We ran DFT-PBEsol on a neutral niobium vacancy (V_Nb) (site 2 of 2) in rhombohedral NaLiNb2O6 (space group R3, #146) (40-atom cell) and found that its net spin magnetic moment per cell is 1 μ_B and its maximum local spin moment is 0.261 μ_B.
We ran DFT-PBE on neutral antisite niobium on the tantalum sublattice (Nb_Ta) in orthorhombic TaNbN2 (space group Amm2, #38) (under +3% of biaxial strain in the (11-20) plane, 32-atom cell) and found that its electronic DOS in a window of about ±0.4 eV centered on the Fermi energy is 0.191 states/eV per atom.
When matlockite-type SrFBr is calculated with PET-MAD-S 1.6 (machine-learned potential), the cell volume per atom is 22.1 A^3/atom.
We ran DFT-PBEsol on the trigonal palladium ditelluride(11-20) surface (space group P-3m1, #164) (10.1 Å film) and found that its surface energy is 0.74 J m⁻².
We ran optB86b-vdW on a 2D slab of 1T-hafnium disulfide (space group P-3m1, #164) (3 layers) and found that its reciprocal of the direction-averaged inverse hole effective mass is 0.262 m0.
When wurtzite magnesium telluride is calculated with HSE03, the computed maximum gap around the Fermi energy is 3.096 eV and the computed HOMO-LUMO gap is 3.096 eV. In the lab, MgTe (P63mc) shows a band gap of 3.49 eV (β, wurtzite, direct).
We ran DFT-PBEsol on the orthorhombic V3B4(1 0 0) surface (space group Immm, #71) (4.4 Å film) and found that its surface energy is 4.16 J m⁻².
When Hf2ZrSn3N8 (space group C2/m) is calculated with DFT-PBEsol (remark: doubtful: the gap is so narrow that the bands may be crossed or inverted), the computed bandgap is 0.06 eV.
When moganite (silica) (space group C2/c, #15) is calculated with DFT-r2SCAN, the a-axis length is 13.81 Å, the unit-cell parameter b is 4.859 Å, the c lattice constant is 8.723 Å, the density ρ is 2.629 g cm⁻³, the ⟨dNN⟩ is 1.612 Å and the lattice angle β of the conventional cell is 128.9 degrees. In the lab, SiO2 (hexagonal quartz-like) shows a density of 2.65 g/cm³.
We ran GLLB-SC on cubic Al3InAs4 (space group P-43m, #215) and found that its computed bandgap is 2.36 eV.
When rhombohedral Li2TaNbO6 (space group R3, #146) is calculated with DFT-r2SCAN, the bulk elastic modulus is 125 GPa.
When the rhombohedral SnSiGe2(11-20) surface (space group R3m, #160) (4.2 Å film, hydrogen-capped) is calculated with DFT (LDA), the EA is 3.32 eV.